Calculated properties

Ga6LaRh (space group P4/mmm), neutral Ga vacancy (V_Ga) (5-fold site), supercell size: 32 atoms by HSE06 → density of states N(E) averaged over approximately EF ± 0.4 eV 0.296 states/eV per atom
Co3FeSi4 (space group R3), substitutional Ga on the Si site (Ga_Si) (next to 6 Co, 1 Fe and 6 Si), substituted fraction x = 1/16 by r²SCAN → density of states N(E) averaged over approximately EF ± 0.4 eV 0.371 states/eV per atom, spin polarization near the Fermi level -16.16 %, total spin magnetic moment of the cell 8.893 Bohr magnetons, maximum site-projected spin moment 0.953 Bohr magnetons
ordered Ba0.5Ca0.5TaO3 (space group P4/mmm) by r2SCAN+D3(BJ)+SOC → density of states N(E) averaged over approximately EF ± 0.4 eV 0.244 states/eV per atom
Co2Mo4Nb5Ti (space group I4mm) by r²SCAN → density of states N(E) averaged over approximately EF ± 0.4 eV 0.828 states/eV per atom, energy relative to the composition-weighted average of Ti3Mo2Co and Nb3Mo2Co in their P4/mmm forms -13.91 meV/atom
AlCoCuTa (space group P4mm), substitutional Fe on the Co site (Fe_Co), substituted fraction x = 1/8 by r2SCAN+rVV10 → density of states N(E) averaged over approximately EF ± 0.4 eV 0.589 states/eV per atom
ordered Ba0.5Sr0.5GaAl (space group P4mm), neutral Ga vacancy (V_Ga) (site 1 of 2), supercell size: 24 atoms by rMS-RPBEl → density of states N(E) averaged over approximately EF ± 0.4 eV 0.451 states/eV per atom
AgAu4Pt (space group Cmc2_1) by r²SCAN → density of states N(E) averaged over approximately EF ± 0.4 eV 0.323 states/eV per atom
AgCa2CuLa2Pd2 (space group Cm) by HISS → density of states N(E) averaged over approximately EF ± 0.4 eV 0.550 states/eV per atom
CaRu6P4 (space group P-6m2) by HSE06 → density of states N(E) averaged over approximately EF ± 0.4 eV 0.342 states/eV per atom
delta-Al3Ni2 (space group P-3m1), As substituting for Ni, 1 in 18 by r²SCAN → density of states N(E) averaged over approximately EF ± 0.4 eV 0.226 states/eV per atom
Pd5Si2Y2 (space group P4/mmm), substitutional Zn on the Si site (Zn_Si), substituted fraction x = 1/8 by N12 → density of states N(E) averaged over approximately EF ± 0.4 eV 0.369 states/eV per atom
Pt2Sn3 (space group R-3c), substitutional Bi on the Sn site (Bi_Sn), substituted fraction x = 1/18 by HSE06 → density of states N(E) averaged over approximately EF ± 0.4 eV 0.311 states/eV per atom
Al12NbTiW2 (space group Pmmm), neutral Ti-on-Al antisite defect (Ti_Al) (site 4 of 6), supercell size: 32 atoms by HSE06 → density of states N(E) averaged over approximately EF ± 0.4 eV 0.246 states/eV per atom
Al2CoFe (space group I4_1/amd), substitutional Ni on the Fe site (Ni_Fe), 12.5% Ni-doped by LDA (remark: doubtful: the run may have ended in a false, metastable or unconverged electronic or spin state) → density of states N(E) averaged over approximately EF ± 0.4 eV 0.836 states/eV per atom, total spin magnetic moment of the cell 0.000 Bohr magnetons, maximum site-projected spin moment 0.000 Bohr magnetons
P4Re3 (space group P-1), substitutional W on the Re site (W_Re) (11-fold site), substituted fraction x = 1/15 by SOGGA → density of states N(E) averaged over approximately EF ± 0.4 eV 0.410 states/eV per atom
Bi3Ca5 (space group P6_3/mcm), neutral Ca vacancy (V_Ca) (3-fold site), supercell size: 32 atoms by HSE12s → density of states N(E) averaged over approximately EF ± 0.4 eV 0.175 states/eV per atom